Computed values

Task: estimate the LDA result for tetragonal ordered TiPtGe0.5Si0.5 (P-4m2).
Answer: hole mass (harmonic mean over directions) 0.708 m_e